Calculated properties

| Crystal | Space group | Case | Theory | Density of states N(E) averaged over approximately EF ± 0.2 eV [states/eV per atom] |
|---|---|---|---|---|
| FeB-type lanthanum monosilicide | - | (010) surface plane, 10.0 Å film | WC | 0.820 |
| Zr₂TiN₃ | P3̄m1 | (101̄0) surface plane, 11.0 Å film | AM05 | 0.379 |